## Pt10CuNi in Imm2
DFT-LDA results
remark: doubtful: it includes the strain energy of another functional's geometry
energy of mixing ΔE_mix (reference states: Pt5Ni and Pt5Cu, both in space group P-62m): 0.514 meV atom⁻¹